Calculated properties

We ran DFT-r2SCAN on Cs3Au2Cl in Immm and found that its lowest ω_opt(Γ) (< 0 if imaginary) is 23.93 cm-1.
When NaRa2O6I in Fm-3m is calculated with r2SCAN+D3(BJ), the lowest ω_opt(Γ) (< 0 if imaginary) is 90.04 cm-1, the relative permittivity ε_r (electronic contribution, averaged over directions) is 3.416, the isotropically averaged refractive index n(λ → ∞) is 1.848 and the optical birefringence (extraordinary minus ordinary) is 0.000.
When SiGe7 in P-4m2 is calculated with MACE-MPA-0 (machine-learned potential), the lowest ω_opt(Γ) (< 0 if imaginary) is 75.23 cm-1.
We ran r2SCAN+rVV10 on GeS in Cmcm and found that its lowest ω_opt(Γ) (< 0 if imaginary) is 17.95 cm-1.
We ran DFT-r2SCAN on K5H4Cl in Immm (on the lattice of Rb5H4Cl) and found that its lowest ω_opt(Γ) (< 0 if imaginary) is 35.57 cm-1, its relative permittivity ε_r (electronic contribution, averaged over directions) is 2.398 and its isotropically averaged refractive index n(λ → ∞) is 1.548.
When InGa2Al2As5 in Cm is calculated with DFT-PBEsol, the lowest ω_opt(Γ) (< 0 if imaginary) is 51.92 cm-1.
We ran r2SCAN+D3(BJ) on AsCl2Br in P1 (external pressure of 2 GPa) and found that its lowest ω_opt(Γ) (< 0 if imaginary) is 63.37 cm-1.
When Ba6MgZnO8 in R32 is calculated with SG4, the lowest ω_opt(Γ) (< 0 if imaginary) is 55.24 cm-1.
We ran MACE-MPA-0 (machine-learned potential) on La2PtSe in R-3m and found that its lowest ω_opt(Γ) (< 0 if imaginary) is 71.34 cm-1.
When Si2S3O in C2 is calculated with PET-OMAD-S (machine-learned potential), the lowest ω_opt(Γ) (< 0 if imaginary) is 96.30 cm-1.
We ran N12 on rock-salt indium monotelluride ([111] axis strained uniaxially by -3%) and found that its lowest ω_opt(Γ) (< 0 if imaginary) is 74.19 cm-1.
We ran HSE03 on In3Sb2 in P-3m1 and found that its lowest ω_opt(Γ) (< 0 if imaginary) is 52.05 cm-1.
We ran DFT-r2SCAN on indium sulfide (In2S3) in R-3c and found that its lowest ω_opt(Γ) (< 0 if imaginary) is 65.10 cm-1, its lattice thermal conductivity at 300 K, averaged over x, y and z is 3.733 W/mK, its κ_L (⊥ c, 300 K) is 3.427 W/mK, its c-axis lattice thermal conductivity at 300 K is 4.343 W/mK and its average lattice thermal conductivity of the isotopically pure crystal at 300 K is 3.737 W/mK.
When Zr3ZnPtNiAl3 in P-6 is calculated with MACE-MPA-0 (machine-learned potential), the lowest ω_opt(Γ) (< 0 if imaginary) is 101.7 cm-1.
We ran r2SCAN+D3(BJ) on CNH6F in R3m (+0.5% biaxial strain parallel to (0001)) and found that its lowest ω_opt(Γ) (< 0 if imaginary) is 119.9 cm-1.
When TiPt2S2Se4 in P3m1 (-1.5% biaxial strain parallel to (0001)) is calculated with rVV10, the lowest ω_opt(Γ) (< 0 if imaginary) is 25.57 cm-1.